Within DFT-PBE, YAuSi in P63/mmc, hexagonal is found to have a net magnetization of 0.00 μB per atom.

Ba6Cr5SiO16 in R32, rhombohedral was studied in r2SCAN+U, where its net magnetization equals 0.00 μB per atom.

Within DFT-r2SCAN, Li2LuScO4 in P2/c, monoclinic is found to have a net magnetization of 0.00 μB per atom.

Within r2SCAN+rVV10, Ba2YAlSe5 in Cmc21, orthorhombic is found to have a net magnetization of 0.00 μB per atom.

CsAg2Bi in I41/amd, tetragonal was studied in r2SCAN+rVV10, where its net magnetization equals 0.00 μB per atom.

Ba2Bi2O7 in Imma, orthorhombic was studied in DFT-r2SCAN, where its net magnetization equals 0.00 μB per atom.

Within DFT-r2SCAN, LaLu3IrAu3 in Pm is found to have a net magnetization of 0.00 μB per atom.

Within DFT-r2SCAN, LiIn2 in P63/mmc, hexagonal is found to have a net magnetization of 0.00 μB per atom.

BaWIr5B2 in P4/mmm was studied in DFT-PBE, where its net magnetization equals 0.00 μB per atom.

Within r2SCAN+rVV10, CsTaSe6 in C2, monoclinic is found to have a net magnetization of 0.00 μB per atom.

CsInI2 in Amm2 was studied in r2SCAN+rVV10, where its net magnetization equals 0.00 μB per atom.

Within r2SCAN+rVV10, orthorhombic SrGe2 is found to have a net magnetization of 0.00 μB per atom.